DFT results

With r²SCAN, we obtain for InAlP2 (P-4m2) with a substitutional Ge concentration of 6.8×10²⁰/cm³ (6.25% of Al lattice sites) (ordered alloy phase, periodic dopants in the neutral charge state, undoped r2SCAN lattice vectors, spin-orbit effects omitted) (remark: not checked against measurements) a magnetic moment per impurity atom of 0.95 Bohr magnetons, a μ(Ge) of 0.16 Bohr magnetons and a magnetic moment on the ligands of Ge of 0.29 Bohr magnetons.

Calculations on the aqueous cleavage of the Ga-O bond of Ga(OH)2(H2O)-OZn(OH)(H2O)2 (a cluster model of an oxide of In, Ga, Zn or Sn, such as IGZO or ITO) by HF with H3O⁺ (3 extra explicit H2O, [preassociated etchant] = 1 M, via initial coordination of the entering group to the metal) with LC-ωPBE-D3(BJ)/SMD//B3LYP-D4 (remark: this method missed its lab check; the metal has fewer neighbors than in many solids, so may react far more easily than its film; the metal may hold too few waters; ωB97M-V's barriers on metals are below measured ones; forms with a further bridge, which can be much lower, were left out) yield a Gibbs energy of activation at 25 °C taken as the largest increase from the reactants or any preceding minimum of 48.0 kJ/mol and a log10 of the per-bond transition state theory rate in s⁻¹ at 25 °C with 1 M preformed etchant complex of 4.4.